Calculated properties

1. BiLa₂N(100) surface (P4/nmm, No. 129): PET-MAD, on structures that it relaxed and DFT didn't (remark: on (100), N next to La, H to La and N) barrier to splitting adsorbed NH3 by a learned potential, which relaxed the structures 0.57 eV, transition-state energy for splitting NH3 by a learned potential, which relaxed the structures -0.39 eV
2. Ca₅As₃(101̄2) surface (P6₃/mcm, No. 193): PET-MAD, on structures that it relaxed and DFT didn't (remark: on (10−12), N next to Ca, H to As and Ca) barrier to splitting adsorbed NH3 by a learned potential, which relaxed the structures 0.80 eV, transition-state energy for splitting NH3 by a learned potential, which relaxed the structures -0.16 eV